Calculated properties

## Mg3Zn2S3Se2 (Cm)
HSE06 results
average nearest-neighbor distance around Zn (CN = 4): 2.403 Å
average nearest-neighbor distance around Mg (CN = 4): 2.501 Å

## HgZnSSe (Cm)
HSE06 results
average nearest-neighbor distance around Zn (CN = 4): 2.434 Å

## Sn2Zn2P3Sb (#5)
HSE06 results
average nearest-neighbor distance around Zn (CN = 4): 2.467 Å

## Zn3Mg2S3Se2 (#8)
HSE06 results
average nearest-neighbor distance around Zn (CN = 4): 2.398 Å
average nearest-neighbor distance around Mg (CN = 4): 2.506 Å

## Ca-Sn-Al-Zn compound Ca4Sn6AlZn (#1)
PBEsol results
average nearest-neighbor distance around Zn (CN = 4): 2.763 Å

## Zn3MgSe3Te (#8)
HSE06 results
average nearest-neighbor distance around Zn (CN = 4): 2.532 Å
average nearest-neighbor distance around Mg (CN = 4): 2.603 Å

## HgZnCd3Se3Te2 (#8)
r²SCAN results
average nearest-neighbor distance around Zn (CN = 4): 2.547 Å
average nearest-neighbor distance around Hg (CN = 4): 2.784 Å